LDA predicts that Ti-doped polar orthorhombic Hf0.5Zr0.5O2 (Pca2₁) with Ti on 6.25% of cation sites (one Hf15Zr15Ti2O64 quasi-random supercell as a single-domain (001) film, equibiaxial strain of 0%, Voigt axes set with 1 on the long axis and 3 on the polarization vector counted from the fluorite structure) (remark: not checked against measurements) has a stiffness matrix element C11 of 398 GPa, a stiffness matrix element C22 of 401 GPa, a stiffness matrix element C33 of 384 GPa, a stiffness matrix element C23 of 132 GPa, a stiffness matrix element C13 of 121 GPa and a stiffness matrix element C12 of 159 GPa. PBE0-D3(BJ)/SMD//B3LYP-D4 predicts that Si-N bond breaking in silicon nitride (modeled by the cluster Si(OH)3-NH2) by an aqueous HF/HOAc etchant (3 extra explicit H2O, [preassociated etchant] = 1 M, associative mechanism) (remark: this method missed its lab check) has a ΔG(separated reactants → reactant complex) at 25 °C of -17.2 kJ/mol, a Gibbs free energy of the first transition state (Si-F bond formation) relative to the separated reactants at 25 °C of 0.4 kJ/mol, a ΔG_IM relative to the sum of the isolated reactants (adduct intermediate, T = 25 °C) of -44.2 kJ/mol, a G(TS2) − G(separated reactants) for the Si–N bond-breaking step at 25 °C of -28.1 kJ/mol and a relative Gibbs energy of the post-reaction complex (25 °C, separated reactants as zero) of -82.8 kJ/mol. HSE06 + one-dimensional multiphonon theory predicts that Ge(i) in silicon (Si) (total spin moment of 1 μB in the +1 charge state and 0 μB in the 0 charge state, with a metastable structure in the 0 charge state) (remark: one charge is never the lowest (negative U); from an extrapolated curve; near or past the s-wave limit, so it only shows fast capture; such values missed their lab check badly, and real capture can be far faster) has an electron capture cross-section σ_n at 300 K via direct multiphonon emission, defect charge q = +1 before capture of 7.8e-13 cm², an electron capture cross-section σ_n at 150 K via direct multiphonon emission, defect charge q = +1 before capture of 1.2e-12 cm², an electron capture cross-section σ_n at 450 K via direct multiphonon emission, defect charge q = +1 before capture of 5.3e-13 cm², a nonradiative electron capture coefficient at 300 K, direct multiphonon emission, for a center initially in charge state +1 of 1.6e-05 cm³/s and a thermal activation energy of σ_n near 300 K, electron capture at q = +1 of -0.02 eV. PBE0-D3(BJ)/SMD//B3LYP-D4 predicts that the aqueous cleavage of the Si-Si bond of SiH(OSiH3)(SiH3)-SiH3 (a cluster model of silicon's native oxide) by HF (plus 3 explicit H2O, etchant conc. 1 M, proceeding associatively) (remark: this method missed its lab check) has a ΔG‡(25 °C, largest rise from reactants or any earlier minimum) of 90.0 kJ/mol and a per-bond log10 TST rate (rate in s⁻¹) for 1 M etchant at T = 25 °C of -3.0. ωB97M-V//ωB97X-D3(BJ) predicts that gaseous Se(NCO)2 (name: bis(isocyanato)selenium) has a selenium 4p content of the orbital vacated by vertical electron removal of 75 %, a nitrogen 2p content of the orbital vacated by vertical electron removal of 15 % and a r.m.s. radius of the orbital that loses an electron on vertical ionisation of 1.7 Å. LAK on r2SCAN geometries gives a 3C-SiC crystal (F-43m) with 1.5×10²¹ indium atoms per cubic centimeter incorporated on 3.12% of its carbon sites (periodic neutral impurities, r2SCAN lattice of the undoped host, spin-orbit coupling neglected) (remark: not checked against measurements) a calculated mean energy of the lowest minority-spin impurity band in the gap (above the valence band edge) of 1.72 eV, a calculated bottom of the lowest minority-spin impurity band in the gap (above the valence band edge) of 1.59 eV, a calculated top of the lowest minority-spin impurity band in the gap (above the valence band edge) of 2.05 eV, a filling of the lowest minority-spin impurity-derived band between the VBM and CBM of 98 %, a share on In of the lowest minority-spin impurity band in the gap of 31 % and a proportion of the lowest in-gap impurity band localised on the neighbours of In (minority spin) of 28 %. ωB97M-V/SMD//B3LYP-D4 with 12 explicit outer waters gives the water-solvated [Cu(NO3)(OH)(H2O)3] complex (square pyramidal, doublet, ligand bound by 1 O; ligand, in any protonation state: nitrate) a total intrinsic atomic orbital (IAO) charge on the outer waters of 0.10 e. r2SCAN ΔSCF predicts that an O(i)-N(Ge) pair in germanium (Ge) (at the measured lattice, charge -1, atom: N with 3 Ge at 1.90 to 1.95 Å, part of the defect) (remark: such values missed their lab check; one k-point can split like atoms by about 0.3 eV) has a N 1s XPS chemical shift vs. N on the Ge site (q = -1) of -0.09 eV, an initial-state contribution to the N 1s core-level shift relative to substitutional N on the Ge site in charge state -1 of -0.20 eV and a final-state relaxation contribution to the N 1s BE shift (reference: N on the Ge sublattice at charge -1) of 0.11 eV. harmonic transition-state theory on r2SCAN+rVV10//rev-vdW-DF2 gives *SiH2F2 → *SiHF2 + *H on the Co/Si-terminated CoSi(100) facet (remark: the same calculation in rev-vdW-DF2 missed its lab check on barriers; it probably has a faster way to split; the slab's lower magnetic state isn't used) a decadic logarithm of the forward rate coefficient in s⁻¹ at 200 °C of 11.1, a decadic logarithm of the forward rate coefficient in s⁻¹ at 300 °C of 11.5, a decadic logarithm of the forward rate coefficient in s⁻¹ at 400 °C of 11.7, a log10 of the site-normalized backward rate constant in s⁻¹ at unit coverages, 300 °C of 8.8 and a log10 γ at 300 °C, γ = reaction probability per gas-surface collision of 0.0. scalar-relativistic CCSD(T) gives an isolated neutral Ar–Pb atom pair (lowest electronic state found, head-on collision, vs. center-of-mass energy) (remark: not checked against measurements; lacks spin-orbit coupling, which matters here) a minimum approach distance at an energy of 1 eV of 2.396 Å, a minimum approach distance at an energy of 3 eV of 2.118 Å, a minimum approach distance at an energy of 10 eV of 1.791 Å, a minimum approach distance at an energy of 30 eV of 1.488 Å and a minimum approach distance at an energy of 100 eV of 1.158 Å. HSE06 on r2SCAN geometries predicts that an In atom (with a share of the trapped electrons; neighbours O at 2.13, 2.16, 2.16, 2.29 and 2.30 Å; nearest metal Zn at 2.89 Å; 2.92 Å from the defect) at an O vacancy holding one H (charge -1; as H on metal; the missing O was bonded to 2 In and 2 Ga; nearest metals In at 2.0 Å, In at 2.3 Å, Ga at 2.3 Å, Ga at 2.3 Å and In at 2.9 Å) in amorphous In-Ga-Zn oxide (In:Ga:Zn = 3:2:1) (remark: such values missed their lab check, which had only other elements; a learned potential made the glass; it may ionize in a larger cell; metals trap two of the electrons, and in HSE06 such forms are almost never as stable as charge +1; the sign means little, as η is near 1) has a ¹¹⁵In nuclear quadrupole coupling constant (C_Q) of -132 MHz and an EFG asymmetry parameter η of 0.93. r2SCAN on r2SCAN+rVV10 geometries predicts that intact adsorbed MoO2Cl2 on clean Cu(111) (surface coverage 1.14 nm⁻²) (remark: partly dissociated, with a bond stretched by over 18%; at best metastable, as a reacted form is lower) has a Φ_(surface+adsorbate) of 5.28 eV.